Calculated properties

| crystal | symmetry | case | theory | remark | result |
|---|---|---|---|---|---|
| a-InGaZnO (In:Ga:Zn = 3:1:1) | - | Ga atom (bonded to 4 O; 3.67 Å from the defect) at interstitial H (charge -1; as H on metal; nearest metals Zn at 1.6 Å, In at 2.0 Å, In at 2.7 Å, Ga at 3.1 Å and In at 3.4 Å) | DFT-r2SCAN | such values missed their lab check; a learned potential made the glass; usually not the lowest form at this charge | ⁷¹Ga quadrupole coupling C_Q (eQV_zz/h) -11.6 MHz; ηQ 0.66 |
| the gas-phase dissociative ionization e⁻ + BCl2(StBu) → BCl2 + StBu⁺ (rearranged) + 2 e⁻ | - | - | CCSD(T)//ωB97X-D3(BJ) | not checked against measurements | Eth (thermochemical, 0 K) 10.87 eV |
| rhombohedral GaInZnO4 | #160 | Zr_In, ordered model, charge +1, no free-carrier scattering, 1e20 defects/cm³ | HSE06 (partly with r2SCAN force constants) + T-matrix and Boltzmann transport | the same calculation in r2SCAN missed its lab check on dopants that give free carriers; the defect's scattering is probably a little low; the change in the bonds probably reaches beyond the atoms calculated; the real, disordered material conducts heat much less well | κL ∥ c at 300 K 16.3 W/mK |
| In2O3:Re (Ia-3, [Re] = 9.5×10²⁰ cm⁻³, 3.12% of In sites) | - | periodic array of neutral dopants, site beside 6 O, at the undoped r2SCAN lattice, site symmetry -3, no spin-orbit coupling | TASK on r2SCAN geometries | not checked against measurements | Fermi energy EF above the conduction-band minimum (CBM) 1.085 eV |
| a shorted capacitor of wurtzite ZnO (0001) between Hf(0001) electrodes | - | 8 cation planes thick, hcp Hf strained to fit the film, single domain | PBEsol with a finer k-mesh on r2SCAN+rVV10 geometries | the same calculation in r2SCAN+rVV10 missed its lab check; an interface reacted; sensitive to the k-mesh; a band edge is near the Fermi level in r2SCAN+rVV10, so carriers may spill into the film; includes any change in the interface's bonding | n-type Schottky barrier for P away from the electrode relative to P toward it -0.28 eV |
| CH2C(CH2)NCHCH(ads) → CH2C(CH2)N(ads) + C2H2(ads) on NiSi(010) (Ni–Si termination, axis order b < a < c) | - | - | optB88-vdW//rev-vdW-DF2 | not checked against measurements | surface reaction energy ΔE, each adsorbate in its own cell -0.20 eV |
| amorphous In-Ga-Zn oxide (In:Ga:Zn = 5:1:6) | - | Ga atom (bonded to 4 O at 1.81 to 1.88 Å), defect-free, quenched sample 6 | r2SCAN with semicore states | such values missed their lab check; a learned potential made the glass | ⁷¹Ga quadrupole coupling C_Q (eQV_zz/h) 11.3 MHz |
| MgZnO2 | Pmc21 | Cd on Mg's site, an ordered alloy | DFT-r2SCAN | - | number of unpaired electrons in the +1 charge state 1; number of unpaired electrons in the 0 charge state 0.0 |
| the reaction SiHCl3* → SiCl3* + H* on HfSi(210) | - | - | non-spin-polarized r2SCAN+rVV10//rev-vdW-DF2 in VASP | the same calculation in rev-vdW-DF2 missed its lab check; these minima needn't be the lowest | forward activation energy from the local minimum immediately preceding the transition state 0.018 eV; activation energy for the back reaction from the local minimum just after the saddle point 0.345 eV |
| adsorbate-free TiN(100) | - | etch step *NH2 + *NH → *N + NH3(g) (NH3 forming from NH2 and a neighbouring NH; once the site has reacted with 3 HF), 1.16 nm² cell | r2SCAN+rVV10 | not checked against measurements; the initial surface may have a lower form; the reference surface relaxed to a lower form | overall reaction energy to the desorbed products 1.00 eV; ΔE to the adsorbed final state, prior to desorption -0.62 eV |
| a free-standing (0001) film of 6 cation layers cut from wurtzite (P63mc) ZnO | - | 2×2 cell, with 4 × (OH⁻ added on the positive face and H⁺ added on the negative face) per 36 Å² cell | r2SCAN+rVV10 | not checked against measurements; unsure, as the film's gap is nearly or fully closed in r2SCAN+rVV10; without spin, though a triplet is lower in r2SCAN+rVV10; includes the effect of the field from its faces' net charge | slab energy in excess of the bulk crystal and free H2O at 0 K, divided by the total area of both surfaces 1.234 J m⁻²; energy relative to bulk wurtzite (P63mc) and isolated H2O at 0 K 232.0 meV per cation |
| bare buckled-dimer Ge(100)-p(2×2) surface | - | band of the antisymmetric C-H stretch of CH2 bonded to C and N (the higher in wavenumber of 2 such; 2 modes per cell) at the reacting site after the step Hf(NEtMe)4 → Hf(NEtMe)3* + NEtMe*, 1.3 nm² cell | DFT-PBEsol | not checked against measurements; another conformer than in r2SCAN+rVV10; the product may have lower forms | IR intensity per cell with the field normal to the surface 3.6 km/mol |